Calculated properties

According to LAK, Zr4CoPt (space group I422) has a N(E) within ~0.4 eV of EF of 1.176 states/eV per atom. According to MGGAC, Zn4Ba2Si3Ge (space group Amm2) has a N(E) within ~0.4 eV of EF of 0.142 states/eV per atom. According to PBEsol, Ta4Nb2Mo3W3 (space group R-3m) (1 + 1 superlattice) has a N(E) within ~0.4 eV of EF of 0.733 states/eV per atom, a VRH shear modulus G of 83.11 GPa, a Hill Young's modulus EH of 223.8 GPa, an elastic constant C11 of 370.4 GPa, an elastic constant C12 of 198.9 GPa and an elastic constant C13 of 174.4 GPa. At the HSE06 level, TaSi (space group Pnma) shows a N(E) within ~0.4 eV of EF of 0.391 states/eV per atom. According to optPBE-vdW, Sn2AuCuCa (space group P2/c) (2 + 2 superlattice) has a N(E) within ~0.4 eV of EF of 0.393 states/eV per atom. As measured, Ni (fcc, Fm-3m) has an ordered moment of 0.6 μB (for Ni, 0 K, neutron diffraction). According to vdW-DF, hcp nickel (space group P63/mmc) has a N(E) within ~0.4 eV of EF of 1.648 states/eV per atom, an electron spin polarization in an energy window around EF of -70.08 % and a maximum site-projected spin moment of 0.613 μ_B. According to WC, RhAl2 (space group Fm-3m) has a N(E) within ~0.4 eV of EF of 0.454 states/eV per atom. According to HSE06, MoNbCN (space group P-3m1) (2 + 2 superlattice) has a N(E) within ~0.4 eV of EF of 0.354 states/eV per atom. According to PBEsol+SOC, PdYAsP (space group P4/nmm) has a N(E) within ~0.4 eV of EF of 0.662 states/eV per atom. According to LDA, Pb2Rh3Ba (space group P6/mmm) has a N(E) within ~0.4 eV of EF of 0.524 states/eV per atom. At the r²SCAN level, GaTi2Ge (space group P63/mmc) shows a N(E) within ~0.4 eV of EF of 0.558 states/eV per atom. At the PBEsol level, ZrV2Mn (space group P4/mmm) shows a N(E) within ~0.4 eV of EF of 1.057 states/eV per atom. At the N12 level, Hf2Zr2C2SeS (space group P-6m2) (3 + 3 superlattice) shows a N(E) within ~0.4 eV of EF of 0.206 states/eV per atom. According to PBEsol, SnV2Sb (space group Pmmm) (1 + 1 superlattice) has a N(E) within ~0.4 eV of EF of 0.733 states/eV per atom. According to PBEsol, CaSrGe2N2 (space group P4mm) (1 + 1 superlattice) has a N(E) within ~0.4 eV of EF of 0.178 states/eV per atom, a VRH shear modulus G of 46.35 GPa, a Hill Young's modulus EH of 116.5 GPa, a highest Γ-point phonon frequency of the simulation cell of 727.4 cm-1, an isotropic Poisson ratio (VRH) of 0.257 and a longitudinal sound speed in the polycrystalline material of 5.356 km s⁻¹. According to PBEsol, ZnPd2Zr (space group P63/mmc) has a N(E) within ~0.4 eV of EF of 0.550 states/eV per atom. At the HSE06 level, PdIrLaSb2 (space group P4/nmm) shows a N(E) within ~0.4 eV of EF of 0.325 states/eV per atom. At the r2SCAN-L level, Cr2B3 (space group Cmcm) shows a N(E) within ~0.4 eV of EF of 0.656 states/eV per atom. At the r2SCAN+SOC level, GaInAg4 (space group C2/m) (2 + 2 superlattice) (remark: doubtful: the k-mesh, or the interpolation on it, may be too coarse) shows a N(E) within ~0.4 eV of EF of 0.279 states/eV per atom. At the LDA level, beta-GaCo shows a N(E) within ~0.4 eV of EF of 0.598 states/eV per atom. At the mBEEF level, Bi2NiRhSr (space group P4/nmm) shows a N(E) within ~0.4 eV of EF of 0.636 states/eV per atom. In experiments on SnCo2Mn (L2_1, Fm-3m), the ordered moment is 4 μB (for Mn). According to HSE03, SnCo2Mn (space group P4/mmm) has a N(E) within ~0.4 eV of EF of 0.471 states/eV per atom, an electron spin polarization in an energy window around EF of -43.34 % and a maximum site-projected spin moment of 4.040 μ_B. According to N12, RuPd (space group P-6m2) (3 + 3 superlattice) has a N(E) within ~0.4 eV of EF of 1.130 states/eV per atom. At the r²SCAN level, Ga2ZnCuZr2Hf2 (space group R3m) (4 + 4 superlattice) shows a N(E) within ~0.4 eV of EF of 0.596 states/eV per atom. According to PBEsol, UCaSi4 (space group Pmma) (2 + 2 superlattice) (remark: not the ground state) has a N(E) within ~0.4 eV of EF of 1.139 states/eV per atom, an electron spin polarization in an energy window around EF of 31.17 %, a VRH shear modulus G of 55.24 GPa, a Hill Young's modulus EH of 139.2 GPa, a maximum site-projected spin moment of 1.184 μ_B and an isotropic Poisson ratio (VRH) of 0.260. According to PBEsol, Au3RhTiHf (space group P4mm) (1 + 1 superlattice) has a N(E) within ~0.4 eV of EF of 0.611 states/eV per atom. At the r2SCAN+rVV10 level, Mo2RhCo (space group I4/mmm) shows a N(E) within ~0.4 eV of EF of 0.625 states/eV per atom. According to PBEsol, GaIrFeHf (space group F-43m) has a N(E) within ~0.4 eV of EF of 0.318 states/eV per atom. According to LDA+SOC, GaIr2Mo (space group P4/mmm) has a N(E) within ~0.4 eV of EF of 0.467 states/eV per atom. According to r²SCAN, InAlAg2La (space group I4mm) (1 + 1 superlattice) has a N(E) within ~0.4 eV of EF of 0.566 states/eV per atom. At the MS0 level, CoFeZr4 (space group I422) shows a N(E) within ~0.4 eV of EF of 0.929 states/eV per atom. At the LDA level, TaNbNi3 (space group P4mm) (1 + 1 superlattice) shows a N(E) within ~0.4 eV of EF of 0.613 states/eV per atom.